formula	symmetry	case	theory	result
CoNiSi	Pnma	Pd substituting for Si, 1 in 8	DFT-r2SCAN	density of states within about 0.4 eV of the Fermi level 0.541 states/eV per atom; spin polarisation near the Fermi level -33.10 %; net spin moment of the cell 10.03 μB; largest spin moment on one atom 1.343 μB
Hf5PtZn4	P4/mmm	-	DFT-r2SCAN	density of states within about 0.2 eV of the Fermi level 0.513 states/eV per atom